{"formula": "MgPdAu6", "sg": "Fmmm", "case": "(110) surface, 7.0 Å film", "xc": "hybrid DFT (HSE06)", "remark": "doubtful: it includes the strain energy of another functional's geometry", "γ_surf [J/m2]": 0.91}
{"formula": "Ti5VRh6(001) surface", "sg": "Immm, no. 71", "case": "6.0 Å thick", "xc": "r²SCAN+D3(BJ)", "γ_surf [J/m2]": 2.75}
{"formula": "Na2TlAs(010) surface", "sg": "P2_1/m, no. 11", "case": "11.3 Å thick", "xc": "r²SCAN+D4", "γ_surf [J/m2]": 0.46}
{"formula": "Fe5CoPt4(110) surface", "sg": "Pmmm, no. 47", "case": "4.3 Å thick", "xc": "DFT (r2SCAN)", "γ_surf [J/m2]": 1.82}